{"compound": "zincblende BN", "system": "complex formed by a nitrogen monovacancy and an oxygen substitutional on nitrogen, charge +1, spin 1/2, about Cs symmetry, nucleus: B with 2 N at 1.56 Å and 1 B at 1.93 Å, with the most spin", "method": "r²SCAN on HSE06 geometries", "remark": "this charge is never the stable one", "quadrupole coupling eQVzz/h of ¹¹B [MHz]": 1.42, "net spin on the atom (in its Voronoi cell) [electrons]": 0.344}